formula & symmetry & case & theory & remark & result & experimental value \\
\hline
L10 CuNi (110) & - & film 7.1 angstroms in thickness & BLYP & - & work function φ 4.34 eV & - \\
TlGaSeTe & P4/mbm & (100) surface, 4.2 Å film & GGA-PBE & - & mean nearest-neighbour distance 2.723 Å; vertical distance between the film's topmost and bottommost nuclei 2.735 Å; shortest interatomic distance 2.464 Å & - \\
Cs$_{2}$F$_{6}$MoTl (110) & Fm$\bar{3}$m & film 10.1 angstroms in thickness & GGA-PBE & - & net magnetic moment μ 0.30 μ_B/atom & - \\
fluorite-type NiSi$_{2}$ (110) & - & film 11.5 angstroms in thickness & GGA-PBEsol & - & DOS near E$_{F}$ (about ±0.2 eV) 0.262 states/eV per atom & - \\
delafossite CuInO$_{2}$ (10$\bar{1}$0) & - & film 5.7 angstroms in thickness & GGA-PBEsol & - & surface energy 1.34 J/m^2 & - \\
Ge$_{2}$Pd$_{3}$PtSi$_{2}$ & Pm & - & DFT-LDA & - & DOS near E$_{F}$ (about ±0.4 eV) 0.269 states/eV per atom & - \\
AsGa$_{4}$In$_{2}$Sb$_{5}$ & Pm & $\mathrm{Sn_{Sb}}$ (site 4 of 5), 20% Sn doping & GGA-PBEsol & - & DOS near E$_{F}$ (about ±0.4 eV) 0.161 states/eV per atom & - \\
Ag2Al3 & C2/m & (001) surface, 10.0 Å film & RPBE & doubtful: it includes the strain energy of another functional's geometry & surface energy 0.90 J/m^2 & - \\
GaMgO$_{4}$Sc & Imma & neutral $\mathrm{Va_{Ga}}$, 28-atom host supercell & GGA-PBEsol & - & net magnetic moment of the simulation cell (spin only) 2.998 μ_B; maximum spin magnetic moment on a single atom 0.391 μ_B & - \\
AuKO$_{2}$ & P2$_{1}$/c & - & HSE & - & calculated band gap E$_{g}$ 2.50 eV & - \\
ordered In$_{0.5}$Ga$_{0.5}$O & R3m & sheet, 2 monolayers & PBE+D3(BJ) & - & cleavage energy E$_{cl}$ 0.47 J/m^2 & - \\
GeSi2N4 & Imma & C substituting for N (next to 1 Ge and 3 Si), 1 in 16 & r²SCAN+D3(BJ) & - & substitution energy 3.96 eV & - \\
alpha-quartz O$_{2}$Si & - & $\mathrm{Al_{Si}}$, 1/9 substitution & PBE+D4 & - & calculated maximum gap around the Fermi energy 6.111 eV; calculated energy gap between occupied and unoccupied states 0.000 eV & undoped O2Si (quartz, P3121): band gap = 9.0 eV (approximate) \\
Hf$_{4}$S$_{3}$SeTe$_{4}$ & - & sheet & DFT-LDA & - & work function φ 5.16 eV & - \\
Au & - & (111) film, about 7 Å thick, with Ni for the outermost Au & r²SCAN & - & DOS near E$_{F}$ (about ±0.2 eV) 1.597 states/eV per atom; spin polarization P close to the Fermi level -78.81 %; maximum spin magnetic moment on a single atom 0.930 μ_B & - \\
CdTe (110) & - & film 11.5 angstroms in thickness & PBE0@PBE & - & calculated band gap E$_{g}$ 2.73 eV & bulk CdTe (F-43m): band gap = 1.49 eV (300 K) \\